First-principles data

Crystal & Symmetry & System & experimental value & Method & Remark & Result \\
\hline
rhombohedral Rh$_{15}$Pt$_{8}$Sn$_{5}$ & R$\bar{3}$m, #166 & - & - & DFT (r2SCAN) & - & average volume per atom 15.2 A^3/atom \\
orthorhombic K$_{2}$MgTe$_{2}$ & Ibam, #72 & Na-for-Mg substitution & - & derived from HSE06, and from the study of a defect (r2SCAN, against HSE06's band edges, with one trapped carrier's self-interaction removed) & - & depth of the dopant acceptor level from the nearest band edge 0.79 eV \\
SrMgSn2O6 & P42/nmc & ion: Mn2+ & - & r2SCAN+U, scaled to measurement & - & Mn²⁺ emission energy (r2SCAN+U) 2.46 eV \\
hexagonal Zr$_{3}$Os$_{3}$BP$_{2}$ & P$\bar{6}$2m, #189 & (11$\bar{2}$1) surface & - & DFT-PBEsol & - & surface energy per unit area 2.02 J/m² \\
hexagonal MgNb$_{12}$PbSi$_{4}$C$_{6}$ & P$\bar{6}$, #174 & - & - & DFT (r2SCAN) & - & formation energy -0.52 eV per atom \\
triclinic AlMo$_{6}$S$_{8}$ & P1, #1 & - & - & DFT-PBEsol & - & ρ 5.42 g cm⁻³; DOS at E$_{F}$ 0.44 per eV per atom \\
MnB & Cmcm & (111) surface & - & DFT (r2SCAN) & - & electron work function 4.84 eV \\
monoclinic Cu$_{2}$ZnSiTe$_{2}$S$_{2}$ & C2, #5 & - & - & HSE06 with spin-orbit coupling & - & difference between the direct and fundamental band gaps (HSE06+SOC) 0.01 eV; decrease in the HSE06 bandgap on including SOC 0.13 eV \\
monoclinic SrB$_{3}$O$_{5}$F & P2$_{1}$, #4 & - & - & DFT (r2SCAN) & - & bulk modulus B$_{0}$ 123 GPa \\
monoclinic TaWB$_{2}$ & C2/m, #12 & - & - & DFT (r2SCAN) & - & total magnetic moment per atom 0.00 μB per atom \\
cubic Os$_{3}$Ge$_{3}$As$_{4}$ & Im$\bar{3}$m, #229 & (110) surface & - & r2SCAN+rVV10 & - & surface energy per unit area 1.22 J/m² \\
trigonal ZnGeTe$_{2}$ & P3m1, #156 & - & - & r2SCAN+rVV10 & - & formation energy -0.26 eV per atom \\
tetragonal Zn$_{2}$PtO$_{4}$ & P4$_{1}$22, #91 & ion: O, by: vacancy, directions: 1 & - & r2SCAN (on a learned potential's structures, which DFT didn't relax again where its forces were small, with any size correction from that potential's own relaxations) & here with no correction for the supercell's size & O vacancy migration barrier along the lowest-energy path 1.64 eV \\
orthorhombic Fe$_{4}$AlB$_{4}$ & Immm, #71 & - & - & DFT (r2SCAN) & - & formation energy -0.29 eV per atom \\
triclinic Lu$_{16}$O$_{23}$ & P1, #1 & neutral Lu vacancy & - & DFT (r2SCAN) & - & total magnetic moment change ΔM upon vacancy formation 1 μB \\
Ti2Ru3Sb & P-3m1 & - & - & DFT (r2SCAN) & - & largest local moment 0.33 μB; saturation magnetization 0.10 T; magnitude of the spin polarisation P at the Fermi energy 61 %; energy of the lowest non-ferromagnetic order relative to the ferromagnetic state 5 meV per magnetic atom \\
rhombohedral BiAs & R3, #146 & - & - & r2SCAN+D4 & - & average volume per atom 30.3 A^3/atom \\
Ga11AlO18 & P3 & (0001) surface & - & r2SCAN+rVV10 & - & surface energy per unit area 1.43 J/m² \\
AgNiO2 & P21/m & - & - & DFT (r2SCAN) & - & ρ 6.98 g cm⁻³; decomposition energy ΔE$_{d}$ (compound minus competing phases) 90 meV atom⁻¹; cohesive energy E$_{c}$ 4.02 eV per atom; DOS at E$_{F}$ 0.07 per eV per atom \\
monoclinic WPt$_{3}$ & Cm, #8 & (001) surface & - & DFT (r2SCAN) & - & surface energy per unit area 2.30 J/m² \\
orthorhombic RbNaTiGeO$_{5}$ & Aem2, #39 & - & - & DFT (r2SCAN) & - & bulk modulus B$_{0}$ 61 GPa \\
hexagonal SrZnGe & P6$_{3}$/mmc, #194 & - & - & DFT (r2SCAN) & - & G-modulus 39 GPa; E 93 GPa \\
bazzite (Be$_{3}$Sc$_{2}$Si$_{6}$O$_{18}$) & - & - & - & DFT-PBEsol & - & average volume per atom 12.6 A^3/atom \\
rhombohedral Sc$_{3}$AlO$_{6}$ & R3, #146 & (01$\bar{1}$2) surface & - & DFT (r2SCAN) & - & surface energy per unit area 1.42 J/m² \\
orthorhombic Ce$_{7}$Y$_{2}$Pt$_{2}$Pa$_{2}$O$_{24}$ & Immm, #71 & - & - & r2SCAN+U & - & bulk modulus B$_{0}$ 184 GPa \\
orthorhombic ordered HfGe$_{1.5}$Si$_{0.5}$ & Amm2, #38 & - & - & DFT (r2SCAN) & - & bulk modulus B$_{0}$ 125 GPa \\
cubic Sc$_{3}$AsS$_{3}$ & Pm$\bar{3}$m, #221 & - & - & r2SCAN+rVV10 & - & formation energy -1.90 eV per atom \\
hexagonal Ba$_{3}$Bi$_{2}$MgO$_{9}$ & P6$_{3}$/mmc, #194 & - & - & DFT (r2SCAN) & - & ρ 7.22 g cm⁻³; decomposition energy ΔE$_{d}$ (compound minus competing phases) 32 meV atom⁻¹; cohesive energy E$_{c}$ 4.68 eV per atom \\
trigonal La$_{3}$Al$_{8}$C$_{8}$ & P$\bar{3}$m1, #164 & - & - & DFT (r2SCAN) & - & G-modulus 96 GPa; E 232 GPa \\
orthorhombic SiC & Aem2, #39 & - & SiC (3C, F-43m): smallest direct gap = 6.0 eV (298 K); SiC (phase not stated): density = 3.22 g/cm³ (whisker) & hybrid DFT (HSE06) & - & calculated smallest direct band-gap energy E$_{g}$,dir 3.15 eV; ρ 3.20 g cm⁻³; decomposition energy ΔE$_{d}$ (compound minus competing phases) 42 meV atom⁻¹ \\
Rb2Mg2BrCl5 & P4/mmm & - & - & r2SCAN+rVV10 & - & total magnetic moment per atom 0.00 μB per atom \\
monoclinic CaPb$_{2}$WO$_{6}$ & P2$_{1}$/c, #14 & - & - & hybrid DFT (HSE06) & - & calculated smallest direct band-gap energy E$_{g}$,dir 3.07 eV \\